Simulation summary

rev-vdW-DF2 gives S substituting for one Si atom at a depth of 0.7 Å in Si/Ti-terminated TiSi(210) (axes b < c < a) a S z-coordinate relative to the top atoms of the clean slab (positive towards vacuum) of -0.40 Å, a S offset from the lattice site of 0.39 Å, a r(S–nearest Ti) of 2.32 Å, a r(S–nearest Si) of 2.68 Å, a Bader charge on S of -1.22 e and a maximum host-atom displacement of 0.23 Å.